Calculated properties

Compound, Symmetry, System, Method, Remark, Result
K2BaSnI6, R3, +0.8% uniaxial strain along [11-20], MACE-MPA-0 (machine-learned potential), -, E_strain 0.103 meV per atom; uniaxial normal stress (compression negative) 0.081 GPa
cubic LiZrPdIn, F-43m, -, HSE06, -, computed band-gap energy 0.83 eV
triclinic SrYF5, P-1, -, PBEsol, -, atomic volume 16.7 Å^3/atom
Li2PbBr4, C2/m, -, AM05, -, "orientationally averaged electronic relative permittivity εr,∞ 3.657; n_avg (long-wavelength limit, mean over directions) 1.912"
orthorhombic Cu2CdPbS2Se2, Fmm2, -, HSE06, -, heat of formation -0.40 eV per atom
rhombohedral KN3 (potassium azide), R-3m, -, SG4, -, lowest zone-centre optic mode frequency (negative when imaginary) 120.8 cm⁻¹
hexagonal CaZnOTe, P63mc, -, MS0, -, hole conductivity effective mass (directional harmonic mean) 0.303 m_e
monoclinic Au3Tl2InO6, C2/m, -, r²SCAN, -, mean density of states in a window of roughly ±0.4 eV centred on EF 0.236 states/eV per atom
Sr6S5, C2/m, on the lattice of Ca6S5, optB88-vdW, -, computed band-gap energy 0.20 eV
tetragonal ScPt5Al2, I4/mmm, -, PBEsol, -, mean density of states in a window of roughly ±0.2 eV centred on EF 0.204 states/eV per atom; isotropic shear modulus μ (Hill approximation) 92.22 GPa; isotropic Young's modulus in the Voigt–Reuss–Hill (VRH) scheme 242.0 GPa; c11 309.4 GPa; c12 165.0 GPa; c13 172.2 GPa
tetragonal VZrTa2Ge2, I4mm, -, PBEsol, -, bulk modulus B 164 GPa
tetragonal CaAlLaAg, P4mm, -, HSE06, without LO-TO splitting, ω_max(Γ) 209 cm⁻¹
cubic Nb6RhGa, Pm-3, -, PBEsol, -, atomic volume 16.7 Å^3/atom
Nb2AlSiGe, Imm2, -, PBEsol, -, atomic volume 15.7 Å^3/atom
L12 ZnPt3, -, on the lattice of CoPt3, LDA, doubtful, mean density of states in a window of roughly ±0.2 eV centred on EF 0.816 states/eV per atom; ⟨vF⟩ 4.411 10⁵ m/s
hexagonal MgZnAl, P-62m, -, revTPSS, -, heat of formation -0.03 eV per atom